DFT results

crystal  space group  system  method  remark  κ_lat(300 K) at a defect concentration of 1×10¹⁷ cm⁻³ [W m-1 K-1]  κ_ph (T = 300 K, n_def = 1 × 10¹⁸ cm⁻³) [W m-1 K-1]  κ_L at 300 K with 1 × 10¹⁹ defects/cm³ [W m-1 K-1]  lattice thermal conductivity at 300 K for a defect concentration of 1 × 10²⁰ cm⁻³ [W m-1 K-1]  lattice thermal conductivity κ_L (300 K, 1e21 defects/cm³) [W m-1 K-1]
4H-carborundum  -  O interstitial, 4H polytype, -2 charge state, free-carrier scattering neglected, directionally averaged  PBEsol (partly with r²SCAN force constants) + T-matrix and Boltzmann transport  the same calculation in r2SCAN missed its lab check on dopants that give free carriers; the defect's scattering is probably a little low  425  421  388  255  105
w-aluminium nitride  -  substitutional Ta impurity at the Al site, neutral defect with 2 unpaired electrons, directionally averaged  r²SCAN + T-matrix and Boltzmann transport  this method missed its lab check; leaves out scattering by the defect's spin or reorientation  340  316  236  104  26.9
hexagonal gallium mononitride  -  substitutional P impurity at the N site, neutral defect, directionally averaged  PBEsol (partly with r²SCAN force constants) + T-matrix and Boltzmann transport  the same calculation in r2SCAN missed its lab check  224  223  210  151  72.2
zinc-blende indium monophosphide  F-43m, No. 216  substitutional Bi impurity at the P site, electrically neutral  PBEsol (partly with r²SCAN force constants) + T-matrix and Boltzmann transport  the same calculation in r2SCAN missed its lab check  50.6  46.9  35.2  18.6  7.40